Calculated properties

We ran r2SCAN+rVV10 on a Si atom (bonded to 2 H and 2 N, and to N of the surface) of intact adsorbed SiH2(NEt2)2 on bare (0001) face of beta-Si₃N₄ (0.67 nm⁻² coverage) (remark: the surface is metastable, as it has a lower form; partly dissociated, with a bond stretched by over 18%; at best metastable, as a reacted form is lower) and found that its bond length Si-H is 1.47 Å, its shortest bond length Si-N is 1.93 Å, its longest bond length Si-N is 2.13 Å, its bond length Si-N (to the surface) is 1.76 Å and its height above the adsorbate-free surface's top heavy atom is 1.4 Å.

We ran RPBE on rescaled r2SCAN geometries on a free-standing 0.39 nm thick (010) film of Cu₃Al in Pmmn (with a the shorter of a and b, 3 atomic layers, both terminations Al/Cu) (remark: this method missed its lab check on elements' work functions) and found that its work function is 4.08 eV.

We ran RPBE on r2SCAN geometries on an Hf atom inserted into amorphous Ta₄₀W₃₅Si₂₅ (initially placed in the largest voids and relaxed, averaged over sites) (remark: the same calculation in r2SCAN missed its lab check; a learned potential made the glass; some hops don't start from their lowest state; single hops understate the barrier to diffusion) and found that its barrier of the easiest single hop is 1.57 eV and its solution energy at the easiest hop's saddle (against bulk Hf) is 3.15 eV.

When a (110)-oriented surface of boron nitride (BN) in F4̄3m (19.1 Å slab, cut between atomic planes 1.28 Å apart, with B and N outermost on both sides, reconstructed in a cell of 2.55 × 7.22 Å, for the outermost N atom) is calculated with r²SCAN, the Bader charge is -2.26 e and the shortest N-B distance is 1.456 Å.

When substitutional Hf on the Zr site (HfZr) in zirconium disilicide (ZrSi₂) in Cmcm is calculated with optB86b-vdW on r2SCAN geometries (remark: not checked against measurements), the solution energy (against bulk Hf and bulk Zr) is 0.31 eV.

We ran HSE06 on r2SCAN geometries on H on N's site at the threading edge (a-type) dislocation in AlN in P63mc (Burgers vector 1/3⟨11-20⟩, line along [0001], glide plane (1-100), core structure: 4 ring, one defect per 10.0 Å of line) (remark: the same calculation in r2SCAN missed its lab check in Si; the clean core has a lower form, which was corrected for; the core shifts or is rebuilt, so it depends on the defects' spacing) and found that its binding energy to the dislocation (positive if they attract, Fermi level at mid-gap, charge 0 at the core and +2 in the bulk) is 3.36 eV, its binding energy to the dislocation (positive if they attract, charge +2) is 3.28 eV, its binding energy to the dislocation (positive if they attract, charge 0) is 4.07 eV, its binding energy to the dislocation (positive if they attract, charge -1) is 5.74 eV and its binding energy to the dislocation (positive if they attract, charge -2) is 7.30 eV.

When an O atom (of a hydroxyl; neighbours In at 2.13 Å (which has 6 O), In at 2.24 Å (6 O); H at 0.975 Å; 0.98 Å from the defect) at interstitial H (charge +1; as a hydroxyl; nearest metals In at 2.6 Å, In at 2.6 Å, In at 2.8 Å, Zn at 2.9 Å and Zn at 3.1 Å) in amorphous In-Zn-O with In:Zn = 1:1 is calculated with HSE06 on r2SCAN geometries (remark: such values missed their lab check; a learned potential made the glass), the quadrupole coupling C_Q of ¹⁷O is -5.80 MHz and the field-gradient asymmetry η is 0.70.

When the gas-phase OA reaction Rh(hfac)(CO)₂ + HCl ⟶ RhH(hfac)Cl(CO)₂ (hfac: hexafluoroacetylacetonate) is calculated with transition-state theory with Eckart tunneling on PBE0-D3(BJ)//ωB97X-D3(BJ) (remark: the same calculation in ωB97M-V missed its lab check on rates; may be far slower at low pressure), the log10 of the rate constant in cm³ molecule⁻¹ s⁻¹ (100 °C, high-pressure limit) is -25.3, the log10 of the rate constant in cm³ molecule⁻¹ s⁻¹ (200 °C, high-pressure limit) is -22.7, the log10 of the rate constant in cm³ molecule⁻¹ s⁻¹ (300 °C, high-pressure limit) is -21.0 and the log10 of the rate constant in cm³ molecule⁻¹ s⁻¹ (400 °C, high-pressure limit) is -19.8.

When the reaction Al(CH3)2Cl* → Al(CH3)Cl* + CH3* on Al-terminated θ-CuAl2(001) precovered with 3.8 (Cp) per nm² (simulation cell of 1.83 nm² in the surface plane) is calculated with optB88-vdW//rev-vdW-DF2 (remark: the same calculation in rev-vdW-DF2 missed its lab check on clean surfaces' barriers; the barrier may be far too high, as the path may not begin at the reactant's lowest pose; the layer rearranges into a higher form than its reference, and a lower one may exist; the search may have missed a lower arrangement of the layer), the energy of the transition state relative to the gas-phase reactant is 0.56 eV.

We ran harmonic transition-state theory on RPBE//rev-vdW-DF2 on the reaction Al(CH3)3* → Al(CH3)2* + CH3* on Rh(111) precovered with 1.3 hfac per nm² (1.57 nm² cell, hfac: hexafluoroacetylacetonate) (remark: an adsorbed state may be short-lived; may be too fast, as any rise to the separated fragments isn't counted) and found that its log10 of the forward rate constant in s⁻¹ (200 °C) is 11.6, its log10 of the forward rate constant in s⁻¹ (300 °C) is 11.8 and its log10 of the forward rate constant in s⁻¹ (400 °C) is 11.9.

When electron-impact ion-pair formation from gas-phase SnCl₃(NiPr₂) yielding SnCl₃⁻ and rearranged NiPr₂⁺ is calculated with ωB97M-V//ωB97X-D3(BJ) (remark: not checked against measurements), the thermochemical threshold energy at 0 K is 3.05 eV.

We ran r²SCAN on an O atom (bonded to 1 In and 2 Ga; to 2 In and 2 Ga without the defect; 2.78 Å from the defect) at an O vacancy with one H 3.3 Å away (charge -1; as H on metal; the missing O was bonded to 1 In and 2 Ga; the metals nearest to the vacant site are In at 1.5 Å, Ga at 1.7 Å, Ga at 2.7 Å, Ga at 3.5 Å and In at 3.7 Å) in amorphous In-Ga oxide (In:Ga = 1:1) (remark: such values missed their lab check; a learned potential made the glass; metals trap two of the electrons, and in HSE06 such forms are almost never as stable as charge +1) and found that its quadrupole coupling C_Q of ¹⁷O is 6.14 MHz and its field-gradient asymmetry η is 0.08.

We ran ωB97M-V with measured sublimation enthalpies and rev-vdW-DF2's formation energy of the solid on the reaction Cu(hfac)(cod)(g) + 3/2 Al(CH3)2Cl(g) + 7/3 H2(g) → CuAl(s) + 1/2 AlCl3(g) + cod(g) + 7/3 C2H2(g) + 2 CO(g) + 4/3 CH3(g) + 6 HF(g) (cod: 1,5-cyclooctadiene, hfac: hexafluoroacetylacetonate) (remark: this method missed its lab check) and found that its reaction enthalpy at 298 K is 6.16 eV.

When S trapped at a vacancy in tungsten (W) in Pm3̄n (lowest-energy W site) is calculated with PBEsol on rescaled r2SCAN geometries (remark: not checked against measurements), the log10 of the vacancies per host atom needed to trap half of the S (100 °C) is -78.2, the log10 of the vacancies per host atom needed to trap half of the S (400 °C) is -43.7 and the log10 of the vacancies per host atom needed to trap half of the S (800 °C) is -27.7.

We ran r²SCAN on an O atom (bonded to 1 In and 2 Ga; 2.61 Å from the defect) at interstitial H (charge +1; as a hydroxyl; nearest metals Ga at 2.4 Å, Zn at 2.5 Å, Ga at 3.2 Å, Ga at 3.3 Å and In at 3.4 Å) in amorphous InGaZnO4 (cooled at 270 K/ps) (remark: such values missed their lab check; a learned potential made the glass) and found that its quadrupole coupling C_Q of ¹⁷O is 4.95 MHz and its field-gradient asymmetry η is 0.77.

We ran r2SCAN on r2SCAN+rVV10 geometries on the reaction P-O + HBr → P-Br + H-O of one molecule with one P-O bond in P2O5-SiO2 glass with an atomic ratio Si:P of 8:1 (model composition Si₃₂P₄O₇₄) (lowest located in a site search for this bond type) (remark: the same calculation in r2SCAN+rVV10 missed its lab check on reaction energies; the glass is a bond-switching model) and found that its reaction energy (from the free gas and the empty glass, negative if favourable) is 0.18 eV.

We ran RPBE at r2SCAN's lattice on the Ga–H complex (Ga_Al–Hᵢ) in theta-alumina (charge -1, C1 symmetry, local vibrational mode: the 2nd highest of 3) and found that its harmonic wavenumber is 1782 cm-1.

When a single Mo adatom on Co(0001) with a quarter monolayer of I is calculated with RPBE (remark: the same calculation in r2SCAN+rVV10 missed its lab check on metal adatoms; the adatom is metastable, as it's lower once it enters or rearranges the surface; functionals disagree on its spin; the added element's arrangement is assumed), the adsorption energy from the free atom (negative if bound) is -3.577 eV.

When monoclinic (P21/c) Hf0.5Zr0.5O2 with Ti on 12.5% of the cation sites (clamped to the polar phase's (111) plane at -2% biaxial strain, in its own lowest orientation, one quasi-random Hf14Zr14Ti4O64 cell) is calculated with r2SCAN+rVV10 (remark: the monoclinic phase is strongly distorted), the volume per cation site is 33.92 Å³ and the mean in-plane stress (positive if tensile) is -3.5 GPa.

When the reaction Cl* + H* → HCl(g) (recombinative desorption) at the two atoms of one dimer (Ga-Cl and P-H) on GaP(001) in its 2×4 mixed-dimer structure, otherwise bare (periodic cell with a 2.36 nm² cross section) is calculated with r2SCAN+rVV10 (remark: this method missed its lab check on barriers; no saddle was found), the activation barrier is 1.71 eV.

When adsorbed HCOOH splitting into adsorbed HCO and OH on Ir(211) predosed with 1.6 (EtCp) per nm² (simulation cell of 1.82 nm² in the surface plane) is calculated with optB88-vdW//rev-vdW-DF2 (remark: the same calculation in rev-vdW-DF2 missed its lab check on clean surfaces' barriers; any barrier to entering the layer is left out), the energy of the transition state relative to the gas-phase reactant is -0.57 eV.

We ran PBEsol (partly with r2SCAN force constants) + T-matrix on Cu on C's site in 3C-SiC in F-43m (neutral, 3 unpaired electrons) (remark: not checked against measurements; leaves out scattering by the defect's spin or reorientation; from a small supercell, whose images affect the defect strongly) and found that its lowest resonant phonon-scattering frequency (sharp or broad, from the scattering phase shifts) is 3.7 THz.

We ran r2SCAN + a Boltzmann size-effect model on YCoGe₂ in Cmcm ((011)-oriented single crystal, current direction [100], completely diffuse boundary scattering at the surfaces) (remark: not checked against measurements; its bulk resistivity comes from a calculation that missed its lab check) and found that its thin-film resistivity at 295 K (5 nm thick) is 31.3 μΩ cm, its thin-film resistivity at 295 K (10 nm thick) is 24.0 μΩ cm and its thin-film resistivity at 295 K (20 nm thick) is 20.3 μΩ cm.

We ran r2SCAN+rVV10 on the reaction O-H* + ZnEt2 → O-ZnEt* + C2H6 (first ligand exchange) on hydroxylated β-Ga2O3(010), with 5.8 terminal OH and 5.8 bridging OH per nm² (1.37 nm² cell) and found that its highest occupied level of the slab (after the step, with any gaseous product gone, relative to vacuum) is -5.86 eV, its lowest unoccupied level of the slab (after the step, with any gaseous product gone, relative to vacuum) is -3.58 eV and its change in the cell's outward dipole (after the step, with any gaseous product gone, from the surface before the step) is -0.06 e Å.